DFT results

crystal  case  theory  remark  result
bare Ru(0001)  MoO2Cl2 adsorbed, 1.01 nm² cell  rev-vdW-DF2//r²SCAN+rVV10  this method missed its lab check on desorption; the adsorbed molecule has a nearly broken bond  adsorption energy of the intact molecule, negative when bound -3.06 eV
clean Cu(111) surface  reaction Ru(dmbd)(CO)3 → Ru(dmbd)(CO)2* + CO* (Ru(dmbd)(CO)3 = tricarbonyl(2,3-dimethylbutadiene)ruthenium) at a full inhibitor layer of 3-hexyne (bound by hexyne → C6H9* + ½ H2; 2.7 per nm²), in-plane cell area 1.48 nm², pressure of the gas 10 Pa  transition-state theory on r²SCAN+rVV10  not checked against measurements; with estimated vibrations  Arrhenius activation energy E_a with the adsorbed state as initial state, T = 250 °C 1.91 eV; base-10 logarithm of the Arrhenius A factor for reaction from the adsorbed precursor state in s⁻¹ at 250 °C 11.1; log10 of the rate constant from the adsorbed state in s⁻¹ at 250 °C -7.3; log10 k_r (reverse reaction, k_r in s⁻¹) at 250 °C 2.5; log10 of the site-normalised forward rate (s⁻¹) at 250 °C, reverse step neglected -16.6
the reaction (Cp)* → CHCHCHCHCH* on Si-terminated CoSi2(111)  -  harmonic transition-state theory on optB88-vdW//rev-vdW-DF2  the same calculation in rev-vdW-DF2 missed its lab check on barriers  log10 of the forward rate constant in s⁻¹ at 200 °C 3.5; log10 of the forward rate constant in s⁻¹ at 300 °C 5.1; log10 of the forward rate constant in s⁻¹ at 400 °C 6.2; log10(k_−1/s⁻¹), reverse step, T = 300 °C 4.4
one Ar atom on free-standing monolayer h-BN with a triangular nine-atom hole (six B and three N) whose 9 rim atoms each carry one H  -  HSE06-D3(BJ) on r²SCAN+rVV10 geometries  r2SCAN+rVV10 missed its lab check on the few such cases measured; partly strain, at r2SCAN+rVV10's lattice constant  transition-state energy E_TS for crossing the membrane, relative to the free gas 0.114 eV; penetration barrier relative to the physisorption minimum 0.239 eV
amorphous InGaZnO_x (In/Ga/Zn molar ratio 10/1/1)  O atom (neighbours In at 2.11 Å (which has 6 O), In at 2.12 Å (4 O), Zn at 2.13 Å (4 O), In at 2.28 Å (3 O); 3.35 Å from the defect) at an O vacancy (charge 0; the missing O was bonded to 3 In; nearest metals In at 1.3 Å, In at 1.9 Å, In at 2.5 Å, In at 3.6 Å and In at 3.6 Å)  r2SCAN meta-GGA  not checked against measurements; a learned potential made the glass; includes a lasting rearrangement of the glass; with the core hole its sign may differ  initial-state contribution to the O 1s binding energy shift from the average over O atoms in the defect-free film 0.67 eV; defect-induced initial-state shift in the O 1s binding energy of the same atom 0.80 eV
OH-terminated a-WO₃ (4.1 OH/nm²) as a model for tungsten native oxide  reaction O-H* + Hf(MeCp)2Me2 → O-Hf(MeCp)2Me* + CH4 (Hf(MeCp)2Me2 = dimethylbis(methylcyclopentadienyl)hafnium), in-plane cell area 1.46 nm², pressure of the gas 10 Pa  transition-state theory on r²SCAN+rVV10  this method missed its lab check on sticking probabilities; one patch of a glass that a learned potential made  Arrhenius activation energy E_a with the adsorbed state as initial state, T = 250 °C 0.19 eV; base-10 logarithm of the Arrhenius A factor for reaction from the adsorbed precursor state in s⁻¹ at 250 °C 11.9; log10 of the rate constant from the adsorbed state in s⁻¹ at 250 °C 10.0; log10 k_r (reverse reaction, k_r in s⁻¹) at 250 °C -9.1; log10 of the reactive sticking probability at 250 °C -0.1
BI₃* dissociation to BI₂* + I* at the (111) surface of molybdenum  -  harmonic transition-state theory on RPBE//rev-vdW-DF2  no saddle was found on the path; a reactant or product has no intact minimum; further bonds break past the saddle  log10 of the forward rate constant in s⁻¹ at 200 °C 12.9; log10 of the forward rate constant in s⁻¹ at 300 °C 12.9; log10 of the forward rate constant in s⁻¹ at 400 °C 13.0; reactive sticking coefficient at 300 °C (log10) 0.0
anatase cell of 8 TiO₂ units with 1 of its titanium atoms replaced by zirconium  (001) film at +2% biaxial strain, space group P2, the ideal anatase cell's axes a ≤ b, single domain at 0 K and fixed strain  DFT (PBEsol)  the same calculation in r2SCAN+rVV10 missed its lab check; the cell is polar, so this may be a frozen ferroelectric's response  lowest principal value of the static dielectric constant κ 30.2; middle eigenvalue of ε_static 85.1; static relative permittivity ε_r (maximum principal value) 106